Task: estimate the AM05 result for Mn4CoPtNi4 (space group P4/m, no. 83) (remark: not the ground state).
Answer: total magnetic moment per atom 1.56 μ_B/atom

Task: estimate the HSE06 result for Li3PuO4 (space group I4/mmm, no. 139).
Answer: total magnetic moment per atom 0.38 μ_B/atom

Q: What does PBEsol+SOC give for MgMn2Cl6 (space group C2/m) (remark: not the ground state)?
A: The total magnetic moment per atom is 1.11 μ_B/atom.

Task: estimate the WC result for Fe3Ir (space group P4/mmm, no. 123).
Answer: total magnetic moment per atom 2.15 μ_B/atom